Crystal & Symmetry & Functional & V/N [Å³ per atom] \\
\hline
SnBS₃ & P2₁/c & r2SCAN+rVV10 & 21 \\
ZrTa₄Ir₅ & P4/mmm & DFT (r2SCAN) & 16 \\
RbSr₂AtO₆ & R3̄ & DFT (r2SCAN) & 18 \\
C₁₆H₄₈Si₈ & P1̄ & r2SCAN+rVV10 & 10 \\